Task: estimate the G0W0 from r2SCAN + r2SCAN relaxation energies result for Ru_{C} in 4H-silicon carbide (Wyckoff 2a site, 4-fold coordinated by Si, mean neighbour distance 1.89 Å) (remark: less sure for a partly filled d or f shell; the host's gap may be too narrow; not converged with the cell's size; not checked against measurements).
Answer: (+/0) donor level above the valence band 1.03 eV

Task: estimate the r2SCAN+rVV10 with spin–orbit coupling result for Cu adsorbed on free-standing single-layer InSe (remark: the same atoms are lower as another defect; such values missed their lab check).
Answer: (+/0) donor level above the valence band 1.55 eV, donor ionization energy (+/0) 0.49 eV, vacuum-aligned ε(+1/0) -4.69 eV, acceptor ionization energy (0/-) 1.74 eV, (0/-) acceptor level below the conduction band 0.30 eV and vacuum-aligned ε(0/-1) -4.50 eV

Q: What does DD-RSH-CAM give for As on Sc's site in cubic Sc2O3 (Ia-3) (on the 8a site with 6 O neighbours at a mean 2.12 Å) (remark: the host's gap may be too wide)?
A: The (2+/0) transition level above the valence band is 3.93 eV and the (2+/0) transition level below the conduction band is 3.34 eV.

Q: What does DD-r2SCAN give for the S_{Si}-Ni_{i} associate in silicon-I (spin magnetic moments of 1 and 0 μB in charge states +1 and 0, respectively, metastable in charge state +1) (remark: it has rearranged away from the named sites)?
A: The (+/0) donor level above the valence band is 0.46 eV and the donor ionization energy (+/0) is 0.68 eV.

Q: What does r2SCAN with HSE06 band edges give for Ru_{Hf} in polar orthorhombic hafnium oxide (Pca21, No. 29) (remark: less sure for a partly filled d or f shell; the host's gap may be too narrow)?
A: The (2+/+) double donor level above the valence band is 0.88 eV, the (2+/+) double donor level below the conduction band is 5.21 eV, the (+/0) donor level above the valence band is 2.11 eV, the donor ionization energy (+/0) is 3.98 eV, the acceptor ionization energy (0/-) is 2.80 eV and the (0/-) acceptor level below the conduction band is 3.28 eV.

Q: What does rev-vdW-DF2 give for Hf_S defect in a free-standing 1T-HfS2 monolayer (remark: such values missed their lab check)?
A: The acceptor ionization energy (0/-) is 1.36 eV, the (0/-) acceptor level below the conduction band is -0.13 eV, the vacuum-aligned ε(0/-1) is -5.16 eV, the (-/2-) double acceptor level above the valence band is 1.77 eV, the (-/2-) double acceptor level below the conduction band is -0.55 eV and the vacuum-aligned ε(-1/-2) is -4.75 eV.

Task: estimate the DD-RSH-CAM result for W_{La} in hexagonal lanthanum oxide (P-3m1, No. 164) (remark: spin-orbit coupling matters here, and is left out; less sure for a partly filled d or f shell; r2SCAN misplaces the host's 4f levels; a charge may not be stable; the host's gap may be too wide).
Answer: (-/2-) double acceptor level above the valence band 5.33 eV, (-/2-) double acceptor level below the conduction band 0.95 eV, (2-/3-) triple acceptor level above the valence band 5.48 eV and (2-/3-) triple acceptor level below the conduction band 0.80 eV

Task: estimate the r2SCAN with HSE06 band edges result for Cl_{i} in Al7InN8 (Cm, No. 8) (ordered alloy) (remark: a lower state may be missing; not converged with the cell's size; the host's gap may be too narrow).
Answer: (+/0) donor level above the valence band 3.03 eV, donor ionization energy (+/0) 1.50 eV, acceptor ionization energy (0/-) 3.33 eV and (0/-) acceptor level below the conduction band 1.20 eV

Task: estimate the DD-RSH-CAM result for Cl_{Se} in α-arsenic triselenide (occupying 4e with 2 As neighbours at an average 2.41 Å) (remark: this method missed its lab check).
Answer: (+/0) donor level above the valence band 1.15 eV, donor ionization energy (+/0) 1.04 eV, acceptor ionization energy (0/-) 1.71 eV and (0/-) acceptor level below the conduction band 0.48 eV

Q: What does r2SCAN give for the nitrogen-on-oxygen substitutional defect in amorphous indium-gallium-zinc oxide (In:Ga:Zn molar ratio of 2:3:1) (O site originally coordinated by Ga (1.83 Å) and two In (2.01 and 2.33 Å)) (remark: a learned potential made the glass; not checked against measurements, and a related check on crystals missed; one site in one model)?
A: The (+/-) transition level above the valence band is 0.74 eV.

Task: estimate the r2SCAN with HSE06 band edges result for interstitial B in alpha-quartz GeO2 (P3121) (remark: a lower state may be missing; not converged with the cell's size; the host's gap may be too narrow; the carriers probably lie mostly on the host's atoms; the guest may have taken a host atom's site).
Answer: (+/-) transition level above the valence band 4.95 eV and (+/-) transition level below the conduction band 0.54 eV

Q: What does r2SCAN+rVV10 give for Mg_Sn defect in a free-standing 1T-SnS2 monolayer (remark: the same atoms are lower as another defect; such values missed their lab check)?
A: The (2+/+) double donor level above the valence band is -0.38 eV, the (2+/+) double donor level below the conduction band is 2.33 eV, the vacuum-aligned ε(+2/+1) is -7.49 eV, the (+/0) donor level above the valence band is 0.17 eV, the donor ionization energy (+/0) is 1.78 eV and the vacuum-aligned ε(+1/0) is -6.94 eV.

Q: What does HSE06 give for Cl_S defect in a free-standing 1T-ZrS2 monolayer (remark: a shallow level, mostly set by the cell's size; depends on the cell's size; such values missed their lab check)?
A: The (+/0) donor level above the valence band is 1.81 eV, the donor ionization energy (+/0) is 0.24 eV and the vacuum-aligned ε(+1/0) is -5.30 eV.

Q: What does HSE06 give for As_{Si} in beta-silicon nitride (spin magnetic moments of 1 and 0 μB in charge states 0 and -1, respectively, metastable in charge state 0) (remark: it has rearranged away from the named sites; one charge is never the lowest (negative U))?
A: The acceptor ionization energy (0/-) is 1.72 eV and the (0/-) acceptor level below the conduction band is 4.05 eV.

Q: What does DD-r2SCAN give for Fe_{i} in low quartz (silica) (spin magnetic moments of 3 and 4 μB in charge states +1 and 0, respectively, metastable in charge state 0)?
A: The (+/0) donor level above the valence band is 8.68 eV and the donor ionization energy (+/0) is 1.90 eV.

Q: What does DD-RSH-CAM give for B_{i} in YAG (YAG) (Ia-3d, No. 230) (remark: a lower state may be missing; the host's gap may be too wide; this method missed its lab check)?
A: The (3+/+) transition level above the valence band is 5.92 eV and the (3+/+) transition level below the conduction band is 2.17 eV.

Q: What does HSE06 give for interstitial O in a non-crystalline In-Ga-Zn mixed oxide (In:Ga:Zn = 3:1:1 by moles of metal) (at a site where it rests at charge 0 as a peroxide ion, with O bonded to Ga at 1.95 Å, Zn at 2.14 Å, In at 2.30 Å, and O bonded to Zn at 2.09 Å, In at 2.26 Å, In at 2.43 Å) (remark: a learned potential made the glass; not checked against measurements, and a related check on crystals missed; one site in one model; includes a lasting rearrangement of the glass)?
A: The (0/2-) transition level above the valence band is 1.43 eV.

Q: What does r2SCAN with HSE06 band edges give for Cl_{i} in rutile magnesium fluoride (remark: a lower state may be missing; the host's gap may be too narrow)?
A: The (+/-) transition level above the valence band is 3.27 eV and the (+/-) transition level below the conduction band is 6.20 eV.

Task: estimate the rev-vdW-DF2 result for P_S in free-standing monolayer penta-PdS2 (remark: such values missed their lab check).
Answer: (+/0) donor level above the valence band -0.18 eV, donor ionization energy (+/0) 1.48 eV, vacuum-aligned ε(+1/0) -5.96 eV, acceptor ionization energy (0/-) 1.05 eV, (0/-) acceptor level below the conduction band 0.25 eV and vacuum-aligned ε(0/-1) -4.73 eV

Q: What does r2SCAN+rVV10 with spin–orbit coupling give for W-site Mo paired with a neighbouring S vacancy in free-standing ML 2H-WS2 (remark: such values missed their lab check)?
A: The acceptor ionization energy (0/-) is 1.40 eV, the (0/-) acceptor level below the conduction band is 0.31 eV and the vacuum-aligned ε(0/-1) is -4.32 eV.

Task: estimate the HISS result for N_{O} in monoclinic gallium oxide (on O bonded to 3 Ga at 1.87 Å on average, magnetization 1 μB per cell at charge 0 and 0 μB per cell at charge -1, not the lowest-energy form at charge -1) (remark: this method missed its lab check).
Answer: acceptor ionization energy (0/-) 3.70 eV and (0/-) acceptor level below the conduction band 1.69 eV
Measurements on Ga2O3 (β, C2/m) find a defect level above the valence band of 0.165 eV (film, for N, acceptor).

Q: What does DD-r2SCAN give for Na on Ga's site in wurtzite GaN (P63mc) (net spin 2 μB at charge 0 and 1 μB at charge -1)?
A: The acceptor ionization energy (0/-) is 1.14 eV and the (0/-) acceptor level below the conduction band is 2.55 eV.

Task: estimate the HSE06 result for Ga_{Li} in ferroelectric lithium tantalate (remark: the host's gap is unsure).
Answer: (2+/0) transition level above the valence band 5.07 eV and (2+/0) transition level below the conduction band 0.42 eV

Q: What does HSE06 give for F on C's site in C (Fd-3m) (in its lowest form at each charge)?
A: The acceptor ionization energy (0/-) is 3.51 eV, the dε(0/-1)/dP, referenced to the VBM is 2 meV/GPa and the pressure coefficient of the (0/-1) transition level relative to the conduction band, as depth below the CBM is 4 meV/GPa.